Within HISS, CaYIr<sub>4</sub> in #216 (+1% biaxial strain in the (001) plane) is found to have a lowest optical phonon at the zone centre (negative if imaginary) of -44.93 cm⁻¹.

Within PBEsol, Sr<sub>2</sub>GaNbO<sub>6</sub> in #87 is found to have a lowest optical phonon at the zone centre (negative if imaginary) of 25.07 cm⁻¹.